Calculated properties

crystal & space group & theory & remark & magnetization M [μB/atom] \\
\hline
Rb2TeCl4 & I4/mmm & r2SCAN+rVV10 & - & 0.00 \\
IrScO₄ & P2/c & r²SCAN & - & 0.00 \\
In₁₅Ag₁₆HoSe₁₆S₁₆ & C2 & HSEsol & 4f moments left out & 0.00 \\
U2Rh3Ge5 & Cmc21 & r²SCAN & - & 0.01 \\
2H-NbTe₂ & - & r2SCAN+rVV10 & the magnetic order is undecided & 0.00 \\
Cu2HgSnTe2Se2 & Fmm2 & r²SCAN & - & 0.00 \\
KCu2Se2 & I4/mmm & r2SCAN+rVV10 & - & 0.00 \\
NaSi & C2/c & r2SCAN+rVV10 & - & 0.00 \\
Al₂IrLi & Fm-3m & r²SCAN & - & 0.00 \\
Au₁₅Ag₄₀Mo & P1 & r²SCAN & - & 0.00 \\
tetragonal double perovskite Sr2CdWO6 & I4/m & r²SCAN & - & 0.00 \\
SrMn2F6 & Pnma & r2SCAN+U+rVV10 & - & 0.00 \\
Ta₉O₂₅P & I-4 & r2SCAN+rVV10 & - & 0.00 \\
LiScO2 & I41/amd & r²SCAN & - & 0.00 \\
ScCuGe & P-62m & r²SCAN & - & 0.00 \\
KCu7P16 & P1 & r²SCAN & - & 0.00 \\
CdC₄N₂H₁₄Br₄ & P2₁/c & r2SCAN+D4 & - & 0.00 \\
GaTeI & Pnma & r2SCAN+rVV10 & - & 0.00 \\
Cs2BiSb2 & Fmmm & r2SCANh & - & 0.00 \\
Ti₂AsTe₂ & R-3m & optB86b-vdW & - & 0.00 \\
RuCoLaGe₂ & I-4m2 & r²SCAN & - & 0.00 \\
Ag₅Ba₆ & Immm & r²SCAN & - & 0.00 \\
AuCu3-type YIn3 & Pm-3m & r2SCAN+rVV10 & - & 0.00 \\
In₂Te₂S & Imm2 & r2SCAN+rVV10 & - & 0.00 \\
YPaRh2 & P21/m & r²SCAN & - & 0.00 \\
Al₂Sr₃Si₂ & Immm & r²SCAN & - & 0.00 \\
C4H6O3 & P21/c & r2SCAN+rVV10 & - & 0.00 \\
α-Ga2O3 & R-3c & B3LYP & - & 0.00 \\
α-Mn₂O₃ & Pbca & r2SCAN+U & - & 1.60 \\
Dy₄Sb₃Se & Cmmm & r²SCAN & 4f moments left out & 0.00 \\
Bi₂Hf & Pnnm & r²SCAN & - & 0.00 \\
TcTi₂Si₆ & C222 & r²SCAN & - & 0.00 \\